First-principles data

DFT-LDA predicts that Ti8SiGeC4S2 (Imm2) (remark: doubtful: it includes the strain energy of another functional's geometry) has an energy of mixing ΔE_mix (reference states: Ti₄SiC₂S and Ti₄GeC₂S, both in space group P-6m2) of 0.981 meV per atom.